First-principles data

formula, case, method, remark, ¹⁷O NMR quadrupolar coupling parameter C_Q [MHz]
"a-InGaZnO4 (low density, 4.75 g/cc)", "O atom (bonded to 2 In and 1 Ga at 1.84 to 2.41 Å), defect-free, quenched sample 2", HSE06 on r²SCAN geometries, such values missed their lab check; a learned potential made the glass, -4.83